Calculated properties

MnC2O6 in #148, freestanding sheet, 2 monolayers by HISS → electron band mass 6.44 m₀
GeBi2S4 in #166, freestanding sheet, 2 monolayers by r2SCAN+rVV10 → electron band mass 0.16 m₀
SnGeSe4 in C2/c, sheet, 1 layer by rVV10 (remark: doubtful: the gap is so narrow that the bands may be inverted) → electron band mass 0.32 m₀
CdZnSi2As4 in #5 by PBEsol → electron band mass 0.07 m₀
LaFI2 in #194 by r2SCAN+D3(BJ) → electron band mass 1.26 m₀
SnBa5S6 in #12 by SCAN+rVV10 (remark: doubtful) → electron band mass 0.46 m₀
Pd2GeO6 in #12 by rVV10 → electron band mass 0.92 m₀
GeBiTe3 in #162, freestanding sheet, 3 monolayers by HSE06+D3(BJ) → electron band mass 0.11 m₀